Simulation summary

SnCdO$_{2}$ (space group P4mm) by HSE06@PBE -> calculated E$_{gap}$ 1.18 eV
ZrTi$_{2}$Cd$_{2}$Sn$_{2}$ (space group Fmmm) by PET-MAD-S 1.6 (machine-learned potential) -> lowest zone-center optical phonon frequency (negative if imaginary) 65.57 cm-1
CsCl-type RhIn (space group Pm$\bar{3}$m) by MACE-MPA-0 (machine-learned potential) -> G$_{VRH}$ 46.77 GPa, Hill-averaged Young's modulus 126.5 GPa, c$_{11}$ 172.8 GPa, c$_{12}$ 127.2 GPa, c$_{44}$ 75.26 GPa, Poisson's ratio ν$_{H}$ in the Hill approximation 0.352
NbWV2O8 (space group P2/m), -1% uniaxial strain along [100] by revPBE -> electronic DOS in a window of about ±0.4 eV centered on the Fermi energy 0.486 states/eV per atom, spin polarization P close to the Fermi level 74.74 %, max. atomic spin moment m$_{s}$ 1.667 μB